Computed values

1. [NiCl3(H2O)3]⁻ dissolved in water, octahedral, triplet: B3LYP-D4/C-PCM with 12 explicit outer waters av. Ni–Cl bond distance 2.471 Å, mean Ni–O(water) bond distance 2.127 Å, nHB donated to outer-shell waters 6, number of hydrogen bonds accepted from outer-sphere water molecules 9
2. gaseous NO3⁻, anion of: the neutral radical of the nitrato ligand: ωB97M-V//ωB97X-D3(BJ) ground state multiplicity M 1